First-principles data

1. Y₂RhIrZn intermetallic (No. 44): r²SCAN interband ε2 (3 eV) 15, interband ε2 (5 eV) 6.7
2. YbCu₄Ga₈ intermetallic (No. 139): r²SCAN shear modulus 39.1 GPa, Young's modulus 103 GPa, Poisson ratio 0.32, density 8.30 g/cm³, hydrostatic bulk modulus 96.5 GPa, universal anisotropy index 0.41